First-principles data

r2SCAN+rVV10 predicts that a lead substitutional on indium (site 2 of 2) in In<sub>3</sub>Sc<sub>12</sub>Zn (P4/mmm, no. 123) (1 of 6 replaced) has a substitution energy E<sub>sub</sub> of 0.01 eV.
SG4 predicts that a germanium substitutional on antimony (7-fold site) in Ba<sub>2</sub>Sb<sub>4</sub>Sn<sub>2</sub>Sr (C2/m, no. 12) (1 of 16 replaced) (remark: doubtful: it includes the strain energy of another functional's geometry) has a substitution energy E<sub>sub</sub> of 0.12 eV.
r2SCAN meta-GGA gives a zinc substitutional on indium (next to 6 Ag and 2 In) in Ag<sub>8</sub>In<sub>3</sub>Sr<sub>3</sub> (C2/m, no. 12) (1 of 6 replaced) a substitution energy E<sub>sub</sub> of 0.34 eV.
r2SCAN meta-GGA gives a magnesium substitutional on zinc in Au<sub>2</sub>LaZn<sub>2</sub> (I4/mmm, no. 139) (1 of 10 replaced) a substitution energy E<sub>sub</sub> of -0.25 eV.
r2SCAN+rVV10 predicts that a tin substitutional on scandium (site 2 of 3) in ordered Sc<sub>0.75</sub>In<sub>0.25</sub>N (Pmmn, no. 59) (1 of 12 replaced) has a substitution energy E<sub>sub</sub> of 5.25 eV.
TM predicts that an antimony substitutional on rhodium in Cr3Si-type Nb<sub>3</sub>Rh (1 of 8 replaced) (remark: doubtful: it includes the strain energy of another functional's geometry) has a substitution energy E<sub>sub</sub> of -0.06 eV.
r2SCAN+D3(BJ) predicts that a phosphorus substitutional on sulfur (site 3 of 4) in NbS<sub>2</sub> (P-6m2, no. 187) (1 of 24 replaced) has a substitution energy E<sub>sub</sub> of 1.99 eV.
PET-OMAD-S (machine-learned potential) predicts that Sc substituting for Y (8-fold site) in Y5Ge3 (P63/mcm) (1 in 20) has a substitution energy E<sub>sub</sub> of 0.04 eV.
HSE06 hybrid DFT gives a chromium substitutional on vanadium in F<sub>6</sub>HfV (Fm-3m, no. 225) (1 of 4 replaced) (remark: doubtful: it includes the strain energy of another functional's geometry) a substitution energy E<sub>sub</sub> of 1.69 eV.
GGA-PBEsol gives Si substituting for P in NaHgPO4 (Cmcm) (1 in 4) a substitution energy E<sub>sub</sub> of 1.52 eV.
MS1 predicts that In substituting for Ge (site 1 of 5) in Sn2Ge6Se7Te (Cm) (1 in 12) (remark: doubtful: it includes the strain energy of another functional's geometry) has a substitution energy E<sub>sub</sub> of -0.19 eV.
HSE06 hybrid DFT gives a mercury substitutional on aluminum (site 1 of 2) in Al<sub>2</sub>As<sub>6</sub>BGa<sub>3</sub> (P3m1, no. 156) (1 of 6 replaced) (remark: doubtful: it includes the strain energy of another functional's geometry) a substitution energy E<sub>sub</sub> of 2.38 eV.